HSE06 on r2SCAN geometries gives an O atom (bonded to 1 In and 2 Ga; to 1 In, 2 Ga and 1 Zn without the defect; 2.53 Å from the defect) at an O vacancy holding one H (charge +1; as H on metal; the missing O was bonded to 1 In, 1 Ga and 1 Zn; nearest metals Zn at 1.9 Å, Ga at 2.0 Å, In at 2.2 Å, Ga at 2.6 Å and Ga at 2.9 Å) in amorphous InGaZnO4 (remark: such values missed their lab check; a learned potential made the glass) a quadrupole coupling C_Q of ¹⁷O of 5.15 MHz.
LAK on r2SCAN geometries gives an O atom (bonded to 3 In and 1 Ga; 2.65 Å from the defect) at an O vacancy (charge 0; the missing O was bonded to 3 In; nearest metals In at 1.3 Å, In at 1.9 Å, In at 2.5 Å, In at 3.6 Å and In at 3.6 Å) in In-Ga-Zn oxide (amorphous, 10:1:1 metal atomic ratio) (remark: such values missed their lab check; a learned potential made the glass; includes a lasting rearrangement of the glass) a quadrupole coupling C_Q of ¹⁷O of 2.37 MHz.
LAK on r2SCAN geometries gives an O atom (bonded to 1 In and 2 Ga; 2.80 Å from the defect) at interstitial H (charge -1; as H on metal; nearest metals In at 1.9 Å, In at 2.0 Å, Ga at 2.8 Å, Ga at 3.0 Å and In at 3.3 Å) in In-Ga-Zn oxide (amorphous, 2:2:1 metal atomic ratio) (remark: such values missed their lab check; a learned potential made the glass; usually not the lowest form at this charge) a quadrupole coupling C_Q of ¹⁷O of 4.59 MHz.
LAK on r2SCAN geometries gives an O atom (bonded to 1 In and 3 Zn at 1.91 to 2.34 Å) in amorphous ternary oxide containing indium and zinc in a mole ratio of 1 to 1 (pristine structure from quench run 1) (remark: such values missed their lab check; a learned potential made the glass) a quadrupole coupling C_Q of ¹⁷O of 2.97 MHz.
LAK on r2SCAN geometries predicts that an O atom (bonded to 2 In and 1 Ga at 1.82 to 2.12 Å) (the higher in coupling of 2 such) in In-Ga-Zn oxide (amorphous, 3:2:1 metal atomic ratio) (pristine structure from quench run 1) (remark: such values missed their lab check; a learned potential made the glass) has a quadrupole coupling C_Q of ¹⁷O of 5.14 MHz.
LAK on r2SCAN geometries predicts that an O atom (bonded to 1 In and 2 Ga; to 2 In and 2 Ga without the defect; 2.66 Å from the defect) at an O vacancy (charge 0; the missing O was bonded to 3 In and 1 Ga; nearest metals In at 2.1 Å, In at 2.1 Å, Ga at 2.2 Å, In at 2.4 Å and In at 2.6 Å) in In-Ga-Zn oxide (amorphous, 3:1:1 metal atomic ratio) (remark: such values missed their lab check; a learned potential made the glass; it may ionize in a larger cell) has a quadrupole coupling C_Q of ¹⁷O of 4.32 MHz.
HSE06 on r2SCAN geometries predicts that an O atom (bonded to 2 In and 2 Zn at 1.98 to 2.19 Å) in amorphous ternary oxide containing indium and zinc in a mole ratio of 1 to 5 (pristine structure from quench run 2) (remark: such values missed their lab check; a learned potential made the glass) has a quadrupole coupling C_Q of ¹⁷O of -2.52 MHz.
DFT-r2SCAN predicts that an O atom (bonded to 1 In and 3 Zn; 3.96 Å from the defect) at interstitial H (charge -1; as H on metal; nearest metals Zn at 1.6 Å, Zn at 1.9 Å, In at 2.7 Å, Zn at 2.9 Å and Zn at 2.9 Å) in amorphous ternary oxide containing indium and zinc in a mole ratio of 1 to 3 (remark: such values missed their lab check; a learned potential made the glass; usually not the lowest form at this charge; includes a lasting rearrangement of the glass) has a quadrupole coupling C_Q of ¹⁷O of -0.83 MHz and a field-gradient asymmetry η of 0.80.
DFT-r2SCAN predicts that an O atom (bonded to 3 Ga; 3.26 Å from the defect) at interstitial H (charge -1; as a hydroxyl; nearest metals Ga at 2.6 Å, Ga at 2.6 Å, Ga at 2.8 Å, Ga at 2.9 Å and Ga at 3.1 Å) in amorphous Ga2O3 (remark: such values missed their lab check; a learned potential made the glass; metals trap two of the electrons, and in HSE06 such forms are almost never as stable as charge +1; includes a lasting rearrangement of the glass) has a quadrupole coupling C_Q of ¹⁷O of 4.99 MHz and a field-gradient asymmetry η of 0.34.
r2SCAN with semicore states predicts that an O atom (bonded to 2 Ga and 1 Zn at 1.85 to 2.01 Å) in In-Ga-Zn oxide (amorphous, 1:3:2 metal atomic ratio) (pristine structure from quench run 5) (remark: such values missed their lab check; a learned potential made the glass) has a quadrupole coupling C_Q of ¹⁷O of 3.99 MHz.
DFT-r2SCAN predicts that an O atom (bonded to 3 Ga at 1.84 to 2.24 Å) in amorphous ternary oxide containing indium and gallium in a mole ratio of 1 to 5 (pristine structure from quench run 2) (remark: such values missed their lab check; a learned potential made the glass) has a quadrupole coupling C_Q of ¹⁷O of 4.96 MHz and a field-gradient asymmetry η of 0.20.
DFT-r2SCAN gives an O atom (bonded to 2 In and 2 Zn; 3.20 Å from the defect) at an O vacancy (charge +2; the missing O was bonded to 3 In and 1 Zn; nearest metals In at 2.4 Å, In at 2.5 Å, Zn at 2.7 Å, In at 2.9 Å and Zn at 3.1 Å) in amorphous In-Ga-Zn oxide (In:Ga:Zn = 5:1:6) (remark: such values missed their lab check; a learned potential made the glass) a quadrupole coupling C_Q of ¹⁷O of -2.53 MHz and a field-gradient asymmetry η of 0.54.